Computed values

We ran DFT-HSE06 on a silicon interstitial defect (Si_{i}) in HfO4Zr [#2] (atomically ordered alloy) and found that its nearest-neighbour Si–O distance, charge state +4 is 1.69 angstrom, its nearest-neighbour Si–O distance, charge state +2 is 1.67 angstrom and its nearest-neighbour Si–O distance, charge state 0 is 1.78 angstrom.